Simulation summary

| compound | symmetry | case | functional | remark | result |
|---|---|---|---|---|---|
| BaN2 | C2/c | neutral N vacancy, N-rich | r²SCAN | - | formation energy without structural relaxation 2.26 eV; total magnetic moment change ΔM 2.4 μB |
| Ge-I | - | In_Ge-S_Ge associate | HSE | a level of In_Ge–S_Ge(-1) may be missing | pair binding energy (EF at the CBM, > 0 is attractive) 0.78 eV |
| orthorhombic HfSnS₃ | Pnma, #62 | point defect V_Hf | r2SCAN+rVV10 with HSE06 band edges | further charges may be stable | unpaired-spin count for q = 0 0.00; unpaired-spin count for q = -2 0.00; unpaired-spin count for q = -3 1; unpaired-spin count for q = -4 0.00 |
| MgTe2O5 | Pbcn | O vacancy, site 8d at 0.19 0.21 0.18, in the growth that favours it most | r2SCAN with HSE06 band edges | further charges may be stable | E_form (EF at midgap) 1.39 eV |
| alpha-quartz SiO2 | P3221 | S on O's site next to a vacancy of Si | r²SCAN | S_O–v_Si(-4) may not be converged; v_Si(-4) may not be converged | pair binding energy (S_O× + V_Si′′′′ → (S_O-V_Si)′′′′, > 0 is attractive) 1.48 eV |
| laitakarite (Bi₄Se₃) | - | dilute Al impurity | r2SCAN+rVV10 | it replaces Bi | solution energy E_sol at solute saturation 0.97 eV; solute misfit volume -13.2 Å³ per solute atom |
| Sr2SeCl2 | R-3m | - | r2SCAN+rVV10 | - | calculated 1L band gap 4.00 eV; calculated monolayer direct band gap 4.38 eV |
| Mg3MoN4 | Pmn21 | interstitial Mo | r2SCAN with HSE06 band edges | further charges may be stable | unpaired-spin count for q = +5 1; unpaired-spin count for q = +4 0.00; unpaired-spin count for q = +3 1; unpaired-spin count for q = +2 2; unpaired-spin count for q = +1 1; unpaired-spin count for q = 0 0.00 |
| monoclinic Mg₂Pt₃O₈ | C2/m, #12 | point defect V_O, site 4i at 0.1 0 0.36, in equilibrium with the phases into which the crystal would decompose | r2SCAN with HSE06 band edges | further charges may be stable | E_form (EF at midgap) 1.58 eV |
| (111)-oriented cubic GdTe surface | Fm-3m, #225 | a half layer of Te termination above Gd | r2SCAN+rVV10 | - | work function 4.3 eV |
| (201)-oriented monoclinic C₁₂H₂₂CaO₁₄ surface | C2, #5 | H (out of HO) termination above O, HO (out of H₃O), H₂C₂, 2 H (out of H₃O), HC₂, O (out of HO) and O | r2SCAN+rVV10 | - | displacement of surface hydrogen atoms away from the middle of the slab -0.18 Å |
| YNi3Al9 | R32 | neutral Ni vacancy, Ni-rich | r²SCAN | - | defect formation enthalpy ΔHf 2.9 eV |